First-principles data

GaAs (gallium arsenide), Va$_{\mathrm{Ga}}$ defect, charge -1, spin 1, about C3v symmetry, nucleus: As with 4 Ga at 2.45 to 2.48 Å, 4.13 Å from the atom with the most spin, mean of 6 alike by PBEsol on HSE06 geometries (remark: probably depends on the cell's size; the isotropic part lacks core polarization; in a test radical the isotropic part was over 25% off the all-electron value) => ⁷⁵As isotropic hyperfine coupling constant a$_{iso}$ 7.16 MHz, b(⁷⁵As) (anisotropic hf term, A∥ = a + 2b) 7.78 MHz